Task: estimate the r²SCAN+rVV10 result for Bi2GaAlO6 [Pm].
Answer: I$_{IR}$ of the most intense line 1472 km/mol per formula unit, volume-normalised total infrared band strength 76.12 km/mol per Å³, ratio of strongest-line to total infrared intensity (I$_{max}$/I$_{tot}$) 16 % and highest Γ-point phonon frequency without LO–TO splitting 751 cm-1

Q: What does r²SCAN give for Mg2ZnP2 [P3m1]?
A: The I$_{IR}$ of the most intense line is 752 km/mol per formula unit, the volume-normalised total infrared band strength is 36.21 km/mol per Å³, the ratio of strongest-line to total infrared intensity (I$_{max}$/I$_{tot}$) is 23 % and the highest Γ-point phonon frequency without LO–TO splitting is 363 cm-1.

Task: estimate the r²SCAN result for K3P [P63/mmc].
Answer: I$_{IR}$ of the most intense line 332 km/mol per formula unit, volume-normalised total infrared band strength 5.98 km/mol per Å³, ratio of strongest-line to total infrared intensity (I$_{max}$/I$_{tot}$) 40 % and highest Γ-point phonon frequency without LO–TO splitting 177 cm-1

Task: estimate the r²SCAN+rVV10 result for rhombohedral ZnSn$_2$Cl$_6$ [R3, rhombohedral].
Answer: I$_{IR}$ of the most intense line 431 km/mol per formula unit, volume-normalised total infrared band strength 8.03 km/mol per Å³, ratio of strongest-line to total infrared intensity (I$_{max}$/I$_{tot}$) 23 % and highest Γ-point phonon frequency without LO–TO splitting 271 cm-1